Calculated properties

Ga4Al2O9(100) in C2/m by the study of adsorption in HSE06 (starting from r²SCAN's structures) (remark: at this coverage) → hydrogen adsorption energy calculated with the HSE06 hybrid functional 1.73 eV
Mn2TiSi in Fm-3m by r2SCAN meta-GGA → E_form -0.41 eV per atom
Ti2Fe4AlSiH(100) in Pmmm, without spin polarization by r2SCAN meta-GGA → specific surface energy 2.75 J/m²
Ta2NbOs2 in I4/mmm by r2SCAN meta-GGA → shear modulus of elasticity 93 GPa, modulus of elasticity in tension 249 GPa
AcInO3 in Pnma by TASK → calculated bandgap energy 4.10 eV
Ba2ZrTaO6 in Fm-3m by r2SCAN meta-GGA → total magnetic moment per atom 0.00 Bohr magnetons per atom
K14Ni8Sn9O32 in P1 by r²SCAN+U → theoretical density 5.07 g/cm³, decomposition energy (negative if stable) 33 meV atom⁻¹
InAl3Sb4 in Pmn21 by r²SCAN+rVV10 → volume 30.4 A^3/atom